DFT results

wurtzite GaN (space group P63mc), Sb on Ga's site, charge +1, spin 1/2, about C3v symmetry, nucleus: Sb with 4 N at 2.07 to 2.12 Å, part of the defect, 2.12 Å from the atom with the most spin
functional: DFT-HSE06
quadrupole coupling eQVzz/h of ¹²¹Sb: -11.1 MHz
field-gradient asymmetry η: 0.00
net spin on the atom (in its Voronoi cell): 0.194 electrons
net s spin on the atom (in its PAW sphere): 0.212 electrons
net p spin on the atom (in its PAW sphere): -0.045 electrons
net f spin on the atom (in its PAW sphere): 0.031 electrons